{"compound": "the reaction HI* → H* + I* on Mo(110) precovered with 10.7 O per nm²", "system": "1.12 nm² cell", "method": "harmonic transition-state theory on optB88-vdW//rev-vdW-DF2", "remark": "the same calculation in rev-vdW-DF2 missed its lab check on clean surfaces' barriers; the layer has a lower arrangement that the search missed; any barrier to entering the layer is left out; the saddle is mainly another motion than the bond's breaking", "log10(reaction probability per collision from the gas) at 300 °C, site blocking by the layer ignored": 0.0}
{"compound": "the reaction Ru(EtCp)(dmpd)* → Ru(EtCp)* + dmpd* on Ru(0001) precovered with 1.3 dmpd per nm²", "system": "1.59 nm² cell, dmpd: 2,4-dimethylpentadienyl", "method": "harmonic transition-state theory on rev-vdW-DF2", "remark": "this method missed its lab check on clean surfaces' barriers; any barrier to entering the layer is left out; only an estimate, as no saddle converged; may be too fast, as any rise to the separated fragments isn't counted", "log10(reaction probability per collision from the gas) at 300 °C, site blocking by the layer ignored": -3.9}